First-principles data

Si, C_Si–Te_Si, charge +1, spin 1/2, about C3v symmetry, nucleus: Si with 4 Si at 2.35 to 2.36 Å, 3.35 Å from the atom with the most spin, mean of 3 alike
functional: DD-PBE0 on HSE06 geometries
remark: sensitive to the k-mesh
∫(ρ↑ − ρ↓) dV over the atom's Voronoi cell: 0.032 electrons

gas-phase insertion Pt(MeCp)(CH3)3 + SiF2 → Pt(SiF2CH3)(MeCp)(CH3)2
functional: PBE0-D3(BJ)//ωB97X-D3(BJ)
remark: the same calculation in ωB97M-V missed its lab check on transition metals' reaction enthalpies
heat of reaction ΔH at 298 K: -297.8 kJ mol⁻¹

gaseous Sb(tBu)Cl2⁺, doublet, cation of: (tert-butyl)dichloroantimony
functional: ωB97X-D3(BJ)
E_ZPE: 3.345 eV

F diffusion along the Σ5 (001) twist grain boundary in bcc Mo
functional: DFT-PBEsol
remark: the same calculation in r2SCAN missed its lab check
E_seg relative to the most stable bulk Mo site (negative = bound): -2.28 eV

θ-TaN(0001), with a full layer of NH in the places of the next N, C atom (in C3H9Si; bonded to 3 H and Si; one of 3 alike) of the adsorbed product of the step N-H* + SiMe3(NMe2) → N-SiMe3* + HNMe2, coverage 1.12 per nm²
functional: r2SCAN on r2SCAN+rVV10 geometries
remark: an idealized termination; the program warned about the relaxation's electronic state; the product may have lower forms; the hole is probably overscreened in this small cell
Bader charge on C in the core-hole state, including the charge of the hole: -1.37 e
adsorbate Bader electron gain in the core-hole state (overstates charge transfer): 0.29

HfO₄Si (I4₁/amd), Ni_Hf defect, charge -2, spin 1, about C2v symmetry, nucleus: O with 1 Si at 1.61 Å, 1 Hf at 2.06 Å and 1 Ni at 2.13 Å, 2.13 Å from the atom with the most spin, mean of 2 alike
functional: r2SCAN on HSE06 geometries
remark: in a test radical the isotropic part was over 25% off the all-electron value
isotropic hyperfine parameter a for ¹⁷O: -18.4 MHz
anisotropic part b of the ¹⁷O hyperfine interaction (A∥ = a_iso + 2b): -5.13 MHz

amorphous SiO₂ on an amorphous InGaZnO₄ substrate (structural model 2), O atom (bonded to 2 Ga at 1.83 to 1.85 Å and 1 Zn at 2.11 Å; 2.6 Å from the defect's centre; 3.2 Å into the amorphous InGaZnO4 from the interface) at an O vacancy with 2 N in place of 2 O beside it (charge +6; 4.0 Å into the amorphous InGaZnO4 from the interface) in a stack
functional: PBEsol ΔSCF on HSE06 geometries
remark: atoms' shifts narrowly missed their lab check; one small model of the interface; includes a wider rearrangement of the stack; an unsure alignment; atoms move off their sites; the defect has rebonded away from its first site; a final state kept from drawing electrons into an empty level
O 1s XPS peak shift toward higher binding energy from the average position inside the amorphous InGaZnO₄ before the defect is introduced: 1.38 eV
O 1s initial-state shift with respect to the average binding energy in the interior of the amorphous InGaZnO₄ without the defect: 1.25 eV
ΔBE(O 1s), final-state component, w.r.t. avg. BE inside defect-free a-InGaZnO₄: 0.13 eV

Ge-O bond cleavage in Ge(SiH₃)₃-OH by OH⁻(aq), with Ge(SiH₃)₃-OH as a model cluster for SiGe, associative pathway, 3 additional explicit waters, etchant concentration 1 mol/L
functional: LC-ωPBE-D3(BJ)/SMD//B3LYP-D4
remark: this method missed its lab check
Gibbs energy change ΔG for forming the prereaction complex from the separated reactants at 25 °C: 10.9 kJ mol⁻¹
first transition-state free energy with respect to infinitely separated reactants (germanium–oxygen bond formation and hydrogen transfer, 25 °C): 33.3 kJ mol⁻¹
Gibbs free energy of the intermediate (adduct) relative to the separated reactants at 25 °C: 30.0 kJ mol⁻¹
relative Gibbs energy of TS2 (Ge-O cleavage and H transfer, 25 °C, separated reactants = 0): 32.3 kJ mol⁻¹
ΔG of the product complex vs. separated reactants (25 °C): 9.7 kJ mol⁻¹

hydroxylated hexagonal La2O3(0001), with 10.0 OH per nm², O atom (bonded to H and C, and to La of the surface; accepting 2 H bonds from O, donating an H bond to O) of intact adsorbed iPrOH, coverage 0.83 per nm²
functional: HSE06 ΔSCF on r2SCAN+rVV10 geometries
remark: not checked against measurements; one of several forms of this termination; the surface is metastable, as it has a lower form; a little less sure, as it converged slowly
ΔE_B(O 1s) relative to O bonded to H and C in the free 2-propanol molecule: -2.68 eV

gaseous CF2=CFCH=CH2, name: 1,1,2-trifluoro-1,3-butadiene
functional: binary-encounter-Bethe (BEB) theory on G0W0 levels//ωB97X-D3(BJ)
remark: this method missed its lab check
maximum of the total ionization cross section σ_ion(E) for electron collisions: 11.5 Å²

Si–O bond cleavage by aqueous H₂F₃⁻ in the low-k organosilicate cluster model Si(CH₃)₂(OH)-OSiH₃, associative pathway, 3 additional explicit waters, etchant concentration 1 mol/L
functional: ωB97M-V/C-PCM//B3LYP-D4
remark: this method missed its lab check
Gibbs free energy of activation ΔG‡ at 25 °C for the greatest climb from the reactants or any previously reached minimum: 78.8 kJ mol⁻¹
base-10 logarithm of the per-bond Eyring rate in s⁻¹ at 25 °C and an etchant concentration of 1 mol L⁻¹: -1.0

shorted capacitor of wurtzite AlN (0001) on Pt(111) and under Ti-ended TiN(111), 8 cation planes thick, fcc Pt and rock-salt TiN strained to fit the film, abrupt single-domain model
functional: r2SCAN+rVV10
remark: not checked against measurements; an electrode reconstructed
difference in average electron barrier height of the two interfaces (polarization up minus down): 0.19 eV
areal energy difference ΔE/A (polarised up minus polarised down): 3.23 J/m2
first-order offset voltage applied to the top electrode to make P_up and P_down equally stable: -1.19 V